Simulation summary

Q: What does GGA-PBEsol give for Hg3BN3 (P4/mmm, #123)?
A: The average DOS within approximately ±0.2 eV of the Fermi level is 0.211 states/eV per atom, the elastic stiffness constant C11 is 173.1 GPa, the elastic stiffness constant C12 is 105.8 GPa, the elastic stiffness constant C13 is 71.11 GPa, the elastic stiffness constant C33 is 138.1 GPa and the elastic stiffness constant C44 is 16.99 GPa.

Q: What does rev-vdW-DF2 give for PdCuSnBi (P3m1, #156) (fixed AuCuSnBi cell)?
A: The average DOS within approximately ±0.2 eV of the Fermi level is 0.456 states/eV per atom.

Q: What does LAK give for LiHg6Cd (P4/mmm)?
A: The average DOS within approximately ±0.2 eV of the Fermi level is 0.290 states/eV per atom.

Task: estimate the RPBE result for TaOTe (Pmn2_1, #31).
Answer: average DOS within approximately ±0.2 eV of the Fermi level 0.604 states/eV per atom